DFT results

monoclinic Al3As2Cd3SbSe3 (space group Cm, #8) was studied in HISS (remark: doubtful: it includes the strain energy of another functional's geometry), where its energy of mixing from CdAlAsSe and CdAlSbSe in the R3m structure equals 0.276 meV/atom.